Calculations on Ba19In9N9 in C2/m, no. 12 with r2SCAN+rVV10 yield a net spin moment of 0.0 μ_B/atom.